At the DFT-r2SCAN level, monoclinic As7TeO20 in C2 shows an atomic volume of 13.1 Å3/atom.

At the r2SCAN+rVV10 level, trigonal BeSnBi2 in P3m1 shows an atomic volume of 28.6 Å3/atom.

At the r2SCAN+U level, CoRh3O6 in R3m shows an atomic volume of 11.0 Å3/atom.

At the DFT-r2SCAN level, LiY in P-3m1 shows an atomic volume of 28.8 Å3/atom.